Simulation summary

Calculations on Cr3Mo3Ge2 (R32) with RPA@r²SCAN yield an excess enthalpy over a mechanical mixture of Pm-3n Cr3Ge and Pm-3n Mo3Ge of 23.67 meV per atom.